DFT results

Calculations on an O atom (neighbours Zn at 2.05 Å (which has 5 O), In at 2.18 Å (5 O), In at 2.21 Å (6 O), In at 2.31 Å (6 O)) in amorphous InGaZnO4 of low density (4.75 g/cm³) (defect-free, quenched sample 1, rearranged to a lower form, 1 eV broadening, energy scale calibrated to ZnO's measured peak) with r2SCAN with half a core hole (remark: such values missed their lab check; a learned potential made the glass) yield an O K-edge absorption onset at a cross section of 0.25 Mb of 531.28 eV, a center of mass of the O K-edge XAS spectrum between 528 and 548 eV of 538.30 eV, an oxygen K-edge absorption peak energy (1st of 2 peaks) of 533.4 eV and a photon energy of O K-edge absorption peak 2 of 2 of 538.9 eV.